HSE06+D3 gives Ge4Se9 (Pca21, no. 29) a theoretical least direct gap of 2.22 eV, a theoretical band gap with spin-orbit coupling of 2.18 eV, a density of 4.67 g/cm³ and an energy above competing phases of 14 meV/atom.

r²SCAN+rVV10 gives AgCd4Al(BF4)4F12 (P-1, no. 2) a density of 4.27 g/cm³, an energy above competing phases of 33 meV/atom and a cohesive energy of 4.23 eV/atom.

r2SCAN meta-GGA gives θ-Al2O3 (C2/m) a shear modulus of 113 GPa and a Young's modulus of 287 GPa. In the lab, Al2O3 (phase not stated) shows a Young's modulus of 386 GPa (ceramic, 99.9% alumina). In the lab, Al2O3 (α, R-3c) shows a shear modulus of 150 GPa (long fibre, about 10 um diameter).

r²SCAN+U+rVV10 predicts that Cu9O8(O2) (P-1, no. 2) has a largest atomic moment of 0.65 μB, a magnetisation of 0.00 T and a lead of parallel spins over the best other order of -59 meV per magnetic atom.